With BEEF-vdW, we obtain for AlHgITe (#156) a volume of 44.0 Å³/atom.
With r2SCAN+rVV10, we obtain for VS2 (Pa-3) (on the lattice of MnS2) a largest spin moment on one atom of 2.250 μB.
Calculations on LaNaO4Sn (#129) with PBEsol yield a theoretical band gap of 2.24 eV.
Calculations on AlAuSe2 (#84) with RS-DDH yield a theoretical smallest direct gap of 4.396 eV.
With r2SCANh, we obtain for BeHg2MgS4 (#121) a theoretical band gap of 2.10 eV.
With HSE06, we obtain for Li5BiF8 (C2/m) a theoretical smallest direct gap of 6.489 eV.
Calculations on Cu2InGaSe4 (I-4) (+1% uniaxial strain along [110]) with r2SCAN yield an energy relative to the unstrained cell of 0.538 meV/atom and a uniaxial stress, positive in tension of 0.739 GPa.
With vdW-DF3-opt2, we obtain for GaN6Sc2Zr3 (#12) a volume of 11.5 Å³/atom.
Calculations on As4Co2LaMn2Y (#21) (on the lattice of LaYMn2Co2P4) with r2SCAN yield a density of states within about 0.2 eV of the Fermi level of 0.520 states/eV per atom.
With HSE06, we obtain for TaNb2HfC4 (P3m1) a density of states within about 0.2 eV of the Fermi level of 0.405 states/eV per atom.
With r2SCAN, we obtain for Ca2PF (Pmmn) a lattice constant a of 3.885 Å, a lattice constant b of 4.277 Å, a lattice constant c of 10.21 Å, a density of 2.548 g/cm³, a mean distance to the nearest neighbour of 2.611 Å and a mean distance from P to its 7 nearest neighbours of 2.938 Å.
Calculations on Al3PSb2 (#44) with r2SCAN (remark: without LO-TO splitting) yield a highest zone-center phonon of 413 cm-1.